NaAlSi3O8 (P-1, #2) by r2SCAN → gap slope with pressure 72.8 meV/GPa, computed gap slope with log volume -4.16 eV, computed least direct gap slope with log volume -3.94 eV, hydrostatic bulk modulus 57.1 GPa; vs observed: bulk modulus = 58 GPa (albite, static compression)
Ba2Zr6BBr17 (I4/m, #87) by r2SCAN+SOC → r2SCAN gap with the coupling 1.12 eV
BaSr3Sb2O (I4mm, #107) by r2SCAN+rVV10 → bulk over shear modulus 1.52, longitudinal sound speed 3.99 km/s, transverse sound speed 2.36 km/s, mean sound speed 2.62 km/s, Debye temperature 246 K, minimum lattice thermal conductivity 0.49 W/(m K)
intermetallic ZrNbFe4 (F-43m, #216) by r2SCAN → reflectance (450 nm) 54 %, reflectance (550 nm) 58 %, reflectance (633 nm) 61 %, reflectance (650 nm) 61 %
intermetallic TaNiRu (Cm, #8) by r2SCAN → elastic constant (C11) 377 GPa, elastic constant (C12) 240 GPa, elastic constant (C13) 174 GPa, elastic constant (C22) 337 GPa, elastic constant (C23) 191 GPa, elastic constant (C33) 399 GPa
C6H6BrNO2 (P21/c) by r2SCAN+rVV10 → electrons per atom (filled shells, N 2p) 3.4, band centre from the valence band top (filled shells, N 2p) -6.90 eV, electrons per atom (filled shells, Br 4p) 5.7, band centre from the valence band top (filled shells, Br 4p) -0.27 eV
Hf3Cu4Sn2 (P-62m) by r2SCAN → interband ε2 (0.5 eV) 40, interband ε2 (0.75 eV) 29, interband ε2 (1 eV) 24, interband ε2 (1.25 eV) 24, interband ε2 (1.5 eV) 24, interband ε2 (2 eV) 24
CsCo(SeO4)2 (P-1, #2) by r2SCAN+U → electron effective mass 6.20 electron masses
La3Rh2Al9 (Immm) by r2SCAN → resistivity times mean free path along worst axis 38.1 ×10⁻¹⁶ Ω m²
manganese platinum germanide (MnPt9Ge2) (P4/mmm, #123) by r2SCAN+SOC → magnetic anisotropy constant 0.16 MJ/m³, magnetic anisotropy energy 0.18 meV per magnetic atom
intermetallic ZrCu7Ga5 (Imm2, #44) by r2SCAN → field gradient Vzz (Zr) -1.25 ×10²¹ V/m², field gradient's asymmetry (Zr) 0.36, quadrupole coupling size (Zr) 5.33 MHz, highest NQR line (Zr) 1.56 MHz
LiAm2Br6 (C2/m) by r2SCAN+rVV10 → volume 31.8 Å³ per atom
intermetallic MgAu5Al (P4/mmm, #123) by r2SCAN (remark: metallic, and in good metals electrons carry most of the heat) → electronic thermal conductivity by Wiedemann Franz at 300 K 86 W/(m K), bulk over shear modulus 4.50, longitudinal sound speed 3.38 km/s, transverse sound speed 1.40 km/s, mean sound speed 1.59 km/s, Debye temperature 181 K, minimum lattice thermal conductivity 0.51 W/(m K)
lithium zirconium sulfide (Li2ZrS3) (C2/m, #12) by r2SCAN shifted to the HSE06 gap → refractive index at long wavelengths 2.57, electronic permittivity 6.62, refractive index at 589 nm 2.82, birefringence at long wavelengths 0.139, birefringence at 589 nm 0.213, onset of direct absorption at 1 per μm 2.96 eV
C15 YbPt2 by r2SCAN → states at the Fermi level 1.18 per eV per atom
Ir6ZnGa5 (Immm) by r2SCAN → states at Fermi level with spin-orbit coupling 0.12 per eV per atom